CoCa₃N₃ (space group P6₃/m, #176) was studied in r2SCAN shifted to the HSE06 gap, where its calculated onset energy in excess of the band gap E_g equals 0.07 eV, its lowest photon energy with direct absorption coefficient α_dir ≥ 10 μm⁻¹ equals 2.19 eV, its direct optical absorption coefficient α at λ = 589 nm equals 0.00 per μm and its ideal PCE at 0.5 μm absorber thickness (direct transitions only) equals 19.4 %.
Within r2SCAN shifted to the HSE06 gap, In5GaS6 (space group P21/m) is found to have a calculated onset energy in excess of the band gap E_g of 0.11 eV, a lowest photon energy with direct absorption coefficient α_dir ≥ 10 μm⁻¹ of 2.89 eV, a direct optical absorption coefficient α at λ = 589 nm of 2.6 per μm and an ideal PCE at 0.5 μm absorber thickness (direct transitions only) of 25.6 %.
Within r2SCAN+rVV10 shifted to the HSE06 gap, BiCa₃N (space group P6₃/mmc, #194) is found to have a calculated onset energy in excess of the band gap E_g of 0.14 eV, a lowest photon energy with direct absorption coefficient α_dir ≥ 10 μm⁻¹ of 2.13 eV, a direct optical absorption coefficient α at λ = 589 nm of 9.8 per μm and an ideal PCE at 0.5 μm absorber thickness (direct transitions only) of 26.9 %.
Sn₂SF₂ (space group C2/m, #12) was studied in r2SCAN+rVV10 shifted to the HSE06 gap, where its calculated onset energy in excess of the band gap E_g equals 0.28 eV, its lowest photon energy with direct absorption coefficient α_dir ≥ 10 μm⁻¹ equals 3.03 eV, its direct optical absorption coefficient α at λ = 589 nm equals 0.00 per μm and its ideal PCE at 0.5 μm absorber thickness (direct transitions only) equals 12.3 %.
Within r2SCAN+U shifted to the HSE06 gap, Fe₂Mn₂Li₈O₁₁ (space group P1, #1) is found to have a calculated onset energy in excess of the band gap E_g of 0.12 eV, a lowest photon energy with direct absorption coefficient α_dir ≥ 10 μm⁻¹ of 2.60 eV, a direct optical absorption coefficient α at λ = 589 nm of 0.00 per μm and an ideal PCE at 0.5 μm absorber thickness (direct transitions only) of 7.0 %.
PdAg₂SrCl₆ (space group P1, #1) was studied in r2SCAN+rVV10 shifted to the HSE06 gap, where its calculated onset energy in excess of the band gap E_g equals 0.04 eV, its lowest photon energy with direct absorption coefficient α_dir ≥ 10 μm⁻¹ equals 2.73 eV, its direct optical absorption coefficient α at λ = 589 nm equals 0.00 per μm and its ideal PCE at 0.5 μm absorber thickness (direct transitions only) equals 11.4 %.
PaCuBi₂S₆ (space group R3, #146) was studied in r2SCAN+rVV10 shifted to the HSE06 gap, where its calculated onset energy in excess of the band gap E_g equals 0.04 eV, its lowest photon energy with direct absorption coefficient α_dir ≥ 10 μm⁻¹ equals 2.50 eV, its direct optical absorption coefficient α at λ = 589 nm equals 0.00 per μm and its ideal PCE at 0.5 μm absorber thickness (direct transitions only) equals 15.0 %.
VBaRbSe₄ (space group P2₁/m, #11) was studied in r2SCAN+rVV10 shifted to the HSE06 gap, where its calculated onset energy in excess of the band gap E_g equals 0.15 eV, its lowest photon energy with direct absorption coefficient α_dir ≥ 10 μm⁻¹ equals 2.40 eV, its direct optical absorption coefficient α at λ = 589 nm equals 1.9 per μm and its ideal PCE at 0.5 μm absorber thickness (direct transitions only) equals 19.6 %.
Within r2SCAN+rVV10 shifted to the HSE06 gap, Bi₂CeK₃Te₆ (space group C2/m, #12) is found to have a calculated onset energy in excess of the band gap E_g of 1.17 eV, a lowest photon energy with direct absorption coefficient α_dir ≥ 10 μm⁻¹ of 3.88 eV, a direct optical absorption coefficient α at λ = 589 nm of 0.00 per μm and an ideal PCE at 0.5 μm absorber thickness (direct transitions only) of 1.3 %.
Within r2SCAN+U shifted to the HSE06 gap, SnFe₂LaO₆ (space group P1, #1) is found to have a calculated onset energy in excess of the band gap E_g of 1.40 eV, a lowest photon energy with direct absorption coefficient α_dir ≥ 10 μm⁻¹ of 3.45 eV, a direct optical absorption coefficient α at λ = 589 nm of 0.00 per μm and an ideal PCE at 0.5 μm absorber thickness (direct transitions only) of 2.1 %.
Within r2SCAN+rVV10 shifted to the HSE06 gap, ZnRbSb (space group P6̄m2, #187) is found to have a calculated onset energy in excess of the band gap E_g of 0.13 eV, a lowest photon energy with direct absorption coefficient α_dir ≥ 10 μm⁻¹ of 1.62 eV and an ideal PCE at 0.5 μm absorber thickness (direct transitions only) of 28.9 %.
PdFe₂CsBr₈ (space group P1, #1) was studied in r2SCAN+U+rVV10 shifted to the HSE06 gap, where its calculated onset energy in excess of the band gap E_g equals 0.03 eV, its lowest photon energy with direct absorption coefficient α_dir ≥ 10 μm⁻¹ equals 1.79 eV, its direct optical absorption coefficient α at λ = 589 nm equals 13 per μm and its ideal PCE at 0.5 μm absorber thickness (direct transitions only) equals 30.2 %.